Calculated properties

## Sb2As2Te3 (Pm)
rev-vdW-DF2 results
mass density: 6.331 g/cm^3
average nearest-neighbor distance: 2.883 angstrom
lattice constant a: 7.246 angstrom
b lattice parameter: 4.191 angstrom
unit-cell parameter c: 13.63 angstrom
conventional-cell β: 100.4 degrees

## tetragonal Al1 Mo4 Nb5 (P4/mmm)
PET-OMat-S (machine-learned potential) results
lowest Γ-point phonon frequency excluding acoustic modes (imaginary reported as negative): 48.10 1/cm

## monoclinic Ge1 Ni3 S2 Se2 (C2), nickel-site copper (site 2 of 2), 1/12 substitution
r²SCAN results
ΔE_sub: -0.01 eV

## Sc5Ru4Ga (P4/mmm)
r²SCAN results
lattice constant a: 3.238 angstrom
unit-cell parameter c: 16.01 angstrom

## rhombohedral C5 Hf1 Ti3 W1 (R3m), neutral titanium antisite on the tungsten site, relative to the pure elements, supercell of 40 atoms
HSE06 results
remark: doubtful: it includes the strain energy of another functional's geometry
formation enthalpy: -2.31 eV

## rhombohedral Al4 C6 Hf2 Zr1 (R3m), carbon-site boron (site 2 of 6), 1/24 substitution
GGA-PBEsol results
ΔE_sub: 2.01 eV

## hexagonal Cs1 Mo3 S3 (P63/m), (0001) surface plane, film 8.8 angstroms in thickness
HSE06 results
ionization potential: 4.14 eV

## trigonal Cl6 Na1 Rb2 Rh1 (P-3m1)
mBEEF results
hole conductivity effective mass (directional harmonic mean): 4.147 m₀

## trigonal Cd1 Hg5 Te6 (P31m)
PET-OMAD-S (machine-learned potential) results
volume: 34.6 Å^3/atom

## monoclinic Al1 Ga1 N1 Sb1 (Cc), (010) surface plane, film 7.5 angstroms in thickness
r²SCAN results
ionization potential: 4.56 eV

## monoclinic Mn2 Ni3 (C2/m)
r²SCAN results
largest single-site spin moment (m_max): 2.401 Bohr magnetons

## tetragonal F6 Li2 Sn1 (P42/mnm), (001) surface plane, film 18.4 angstroms in thickness
MS-PBEl results
CBM depth below vacuum: 2.75 eV